Al₃SbP₂ (space group No. 9); GGA-PBE; volume: 23.6 Å³/atom
Ag₃Cu₃Bi₂ (space group No. 25), -3% biaxial strain in the (001) plane; GGA-PBE; volume: 18.9 Å³/atom
AgCrZrS₄ (space group No. 10); GGA-PBE; energy of formation: -0.94 eV/atom
Al₂AsP (space group No. 115), -1.5% uniaxial strain along [001]; PET-OMAD-S (machine-learned potential); energy relative to the unstrained cell: 0.981 meV/atom; uniaxial stress, positive in tension: -0.979 GPa
GaAlN₂ (space group No. 156), +2% uniaxial strain along [1-100]; GGA-PBE; hole mass (harmonic mean over directions): 0.605 m_e; energy relative to the unstrained cell: 4.044 meV/atom; uniaxial stress, positive in tension: 5.915 GPa
TiOsP (space group No. 189); rSCAN (remark: doubtful: the average over energy may be far from the value at the Fermi level itself, and can even change the other way); density of states within about 0.2 eV of the Fermi level: 0.656 states/eV per atom
SnZrSiO₆ (space group No. 3); SevenNet-l3i5 (machine-learned potential); lowest optical phonon at the zone centre (negative if imaginary): -74.61 cm⁻¹
AlTaO₂Se₂ (space group No. 65); PW91; density of states within about 0.2 eV of the Fermi level: 0.173 states/eV per atom